Computed values

HSE06 predicts that FePtNi4 (P2/m, No. 10) has a density of states within about 0.4 eV of the Fermi level of 0.322 states/eV per atom, a spin polarisation near the Fermi level of -40.28 % and a largest spin moment on one atom of 3.581 μB. r²SCAN+D3(BJ) gives HfTi4S4Se6 (P3m1, No. 156) (uniaxial [1-100] strain of -2.4%) a density of states within about 0.4 eV of the Fermi level of 0.279 states/eV per atom, an energy relative to the unstrained cell of 4.877 meV/atom and a uniaxial stress, positive in tension of -3.008 GPa. PBEsol gives WAlS4 (C2/m, No. 12) a density of states within about 0.4 eV of the Fermi level of 0.191 states/eV per atom. SOGGA gives HfAgZn2 (Immm) a density of states within about 0.4 eV of the Fermi level of 0.399 states/eV per atom. HSE06 predicts that GaSb (Pa-3, No. 205) has a density of states within about 0.4 eV of the Fermi level of 0.066 states/eV per atom. LDA predicts that CV2 (P-3m1, No. 164) has a density of states within about 0.4 eV of the Fermi level of 0.654 states/eV per atom. AM05 gives W2InGaO8 (Imm2, No. 44) (under 1.5 GPa) a density of states within about 0.4 eV of the Fermi level of 0.444 states/eV per atom. WC gives SrPdAs (I41md) a density of states within about 0.4 eV of the Fermi level of 0.445 states/eV per atom. PBEsol gives CrC4 (P4/mnc, No. 128) a density of states within about 0.4 eV of the Fermi level of 0.366 states/eV per atom, a spin polarisation near the Fermi level of 33.81 %, a highest zone-centre vibration of the computed cell of 1522 cm⁻¹ and a largest spin moment on one atom of 2.286 μB. HSE06 predicts that TiTaC2 (P4mm, No. 99) has a density of states within about 0.4 eV of the Fermi level of 0.227 states/eV per atom. rVV10 gives NbS2 (P6_3/mmc, No. 194) (same cell size and shape as NbSe2) a density of states within about 0.4 eV of the Fermi level of 0.682 states/eV per atom. LDA (VWN) gives Sc6Bi2PS3 (C2/m, No. 12) a density of states within about 0.4 eV of the Fermi level of 0.461 states/eV per atom. WC gives Sc8Zr2ZnHg (I4/mmm, No. 139) a density of states within about 0.4 eV of the Fermi level of 1.418 states/eV per atom. r2SCAN predicts that Hf4RhZn (P4/mmm) has a density of states within about 0.4 eV of the Fermi level of 0.593 states/eV per atom. r2SCAN gives ZrVCr4 (F-43m) a density of states within about 0.4 eV of the Fermi level of 0.764 states/eV per atom, a highest zone-centre vibration of the computed cell of 401.6 cm⁻¹ and an energy of mixing from ZrCr2 and VCr2 in the Fd-3m structure of 23.4 meV/atom. PBEsol predicts that Sr4Cd4SiGe3 (I4mm, No. 107) has a density of states within about 0.4 eV of the Fermi level of 0.263 states/eV per atom, a shear modulus (Hill average) of 29.68 GPa, a Young's modulus (Hill average) of 73.56 GPa, an elastic constant C11 of 85.38 GPa, an elastic constant C12 of 25.85 GPa and an elastic constant C13 of 30.31 GPa. optPBE-vdW predicts that MgFe2O3 (C2/m, No. 12) (remark: not the ground state) has a density of states within about 0.4 eV of the Fermi level of 0.554 states/eV per atom and a largest spin moment on one atom of 3.383 μB. PBEsol predicts that AlB2-type ScB2 has a density of states within about 0.4 eV of the Fermi level of 0.295 states/eV per atom, a Drude plasma energy (mean over directions) of 5.672 eV, a Drude plasma energy (in the basal plane) of 5.801 eV, a Drude plasma energy (along c) of 5.402 eV, a resistivity times mean free path, ρλ (mean over directions) of 9.655 10⁻¹⁶ Ω m² and a resistivity times mean free path, ρλ (in the basal plane) of 9.115 10⁻¹⁶ Ω m². PBEsol predicts that In2Al4N5As (Cm, No. 8) has a density of states within about 0.4 eV of the Fermi level of 0.050 states/eV per atom, a shear modulus (Hill average) of 61.03 GPa, a Young's modulus (Hill average) of 160.2 GPa, a highest zone-centre vibration of the computed cell of 725.1 cm⁻¹, a Poisson's ratio (Hill average) of 0.313 and a Vickers hardness (empirical estimate) of 9.215 GPa. rev-vdW-DF2 gives TiNbSe (P4/nmm, No. 129) a density of states within about 0.4 eV of the Fermi level of 0.679 states/eV per atom. PBEsol predicts that Au2SnSb2 (C2/m) has a density of states within about 0.4 eV of the Fermi level of 0.476 states/eV per atom. r²SCAN+rVV10 gives ScCo2BSi (Fmm2, No. 42) a density of states within about 0.4 eV of the Fermi level of 0.405 states/eV per atom. r²SCAN+SOC predicts that Pd9InSb2 (P-3m1, No. 164) ([0001], [1-100] shear strain component = +4.5%) has a density of states within about 0.4 eV of the Fermi level of 0.362 states/eV per atom, an energy relative to the unstrained cell of 4.695 meV/atom and a shear stress of 2.033 GPa. HSE06 predicts that Ta2VCo (Immm, No. 71) has a density of states within about 0.4 eV of the Fermi level of 0.659 states/eV per atom, a spin polarisation near the Fermi level of -45.21 % and a largest spin moment on one atom of 1.979 μB. r2SCAN predicts that YLu3Zr2P6 (Amm2, No. 38) (+1.5% (010) biaxial strain, out-of-plane dimension fixed) has a density of states within about 0.4 eV of the Fermi level of 0.262 states/eV per atom, an energy relative to the unstrained cell of 8.036 meV/atom and a mean in-plane stress, positive in tension of 4.045 GPa. HSE06 predicts that MnCoRuSn (Pmmm) has a density of states within about 0.4 eV of the Fermi level of 0.413 states/eV per atom, a spin polarisation near the Fermi level of -23.04 %, a highest zone-centre vibration of the computed cell of 255.9 cm⁻¹, a largest spin moment on one atom of 4.194 μB and an energy of mixing from MnCo2Sn and MnRu2Sn in the P4/mmm structure of -14.96 meV/atom. BLYP predicts that Nb2Ni (C2/m, No. 12) has a density of states within about 0.4 eV of the Fermi level of 0.862 states/eV per atom. r2SCAN predicts that AgAu5In (Cm, No. 8) has a density of states within about 0.4 eV of the Fermi level of 0.270 states/eV per atom, a highest zone-centre vibration of the computed cell of 132.6 cm⁻¹ and an energy of mixing from Ag6In and Au6In in the C2/m structure of -34.68 meV/atom. vdW-DF-cx predicts that Zr2TiTe6 (R-3, No. 148) has a density of states within about 0.4 eV of the Fermi level of 0.468 states/eV per atom. r2SCAN gives Mg9InSn2 (P4/mmm, No. 123) a density of states within about 0.4 eV of the Fermi level of 0.359 states/eV per atom. vdW-DF-C09 gives Ba3Sr5Pb16 (Pm, No. 6) a density of states within about 0.4 eV of the Fermi level of 0.456 states/eV per atom. mBEEF predicts that Ba2SrAu3O6 (C2/m, No. 12) has a density of states within about 0.4 eV of the Fermi level of 1.152 states/eV per atom.